Simulation summary

Crystal, Space group, Case, Functional, E_vac − E_F [eV]
Ac3Cu4Si4, "Immm, orthorhombic", (015) facet, DFT-r2SCAN, 3.54
LaRuIrSi2, I-4m2, (001) surface, DFT-r2SCAN, 1.92
C15 TaCr2, -, "(311) facet, NM calculation", DFT-r2SCAN, 4.29
V5B12, "P6/mmm, hexagonal", (0001) facet, DFT-PBEsol, 6.47
LiTiTa3N5, Cmcm, (112) surface, DFT-r2SCAN, 3.29
Zr3Ta8C7, P-3m1, (10-16) surface, DFT-PBEsol, 4.21
IrCu2Zn, "P4/nmm, tetragonal", (104) facet, DFT-r2SCAN, 4.96
CuAg3Zn2, "C2/m, monoclinic", (100) facet, DFT-r2SCAN, 4.10
Ba2Rh2Cu4P5, "I4/mmm, tetragonal", (105) facet, DFT-r2SCAN, 4.12
ZrSn2, "Cmcm, orthorhombic", (101) facet, DFT-r2SCAN, 4.11
Na2Ba9Sn3O4, "Cmmm, orthorhombic", (010) facet, r2SCAN+rVV10, 1.76
W2P, P21/m, (011) surface, DFT-r2SCAN, 4.25